Calculated properties

amorphous In-Ga-Zn oxide (In:Ga:Zn = 4:1:1), O atom (neighbours In at 2.10 Å (which has 4 O), Zn at 2.13 Å (5 O), In at 2.27 Å (6 O), In at 2.29 Å (4 O); 3.31 Å from the defect) at an O vacancy holding one H (charge 0; as H on metal; the missing O was bonded to 2 In, 1 Ga and 1 Zn; nearest metals Zn at 1.9 Å, In at 1.9 Å, Zn at 2.7 Å, In at 2.7 Å and In at 3.5 Å) by HSE06 on r²SCAN geometries (remark: not checked against measurements; a learned potential made the glass; it may ionize in a larger cell; this form is never the stable one in HSE06) → ¹⁷O isotropic hyperfine coupling constant -69.1 MHz, principal value of A(¹⁷O) with the smallest magnitude -59.0 MHz, ¹⁷O hyperfine coupling Ayy (intermediate-magnitude principal value) -59.2 MHz, largest-magnitude principal value of the ¹⁷O hyperfine tensor -89.2 MHz